Computed values

According to PBE+D3(BJ), monoclinic Cs<sub>2</sub>K<sub>2</sub>NCl [Pm, No. 6] has a density of states within about 0.4 eV of the Fermi level of 0.506 states/eV per atom. According to PBE, hexagonal Mo<sub>2</sub>CoNiP<sub>2</sub> [P-62m, No. 189] ((0001)-plane biaxial strain: -1%) has a density of states within about 0.4 eV of the Fermi level of 0.591 states/eV per atom, an energy relative to the unstrained cell of 3.592 meV/atom and a mean in-plane stress, positive in tension of -4.638 GPa. According to PBE, monoclinic AuCu<sub>5</sub>Sn<sub>6</sub> [C2/m, No. 12] has a density of states within about 0.4 eV of the Fermi level of 0.385 states/eV per atom. According to PBE+D3(BJ), trigonal In<sub>3</sub>Al<sub>3</sub>N<sub>4</sub>P<sub>2</sub> [P3m1, No. 156] has a density of states within about 0.4 eV of the Fermi level of 0.203 states/eV per atom. According to r2SCAN+rVV10, trigonal Al<sub>3</sub>B<sub>5</sub>N<sub>8</sub> [P3m1, No. 156] has a density of states within about 0.4 eV of the Fermi level of 0.157 states/eV per atom. At the PBEsol level, monoclinic Pt<sub>4</sub>Ni<sub>4</sub>Ge<sub>3</sub>Si<sub>5</sub> [Pm, No. 6] (uniaxially strained by +2.4% along [010]) shows a density of states within about 0.4 eV of the Fermi level of 0.283 states/eV per atom, an energy relative to the unstrained cell of 2.799 meV/atom and a uniaxial stress, positive in tension of 2.665 GPa. According to PBEsol, trigonal In<sub>3</sub>Al<sub>3</sub>N<sub>5</sub>P [P3m1, No. 156] has a density of states within about 0.4 eV of the Fermi level of 0.162 states/eV per atom. At the PBEsol level, rhombohedral Mo<sub>2</sub>CrN<sub>3</sub> [R-3, No. 148] shows a density of states within about 0.4 eV of the Fermi level of 0.598 states/eV per atom, a spin polarisation near the Fermi level of 5.04 % and a largest spin moment on one atom of 0.442 μB.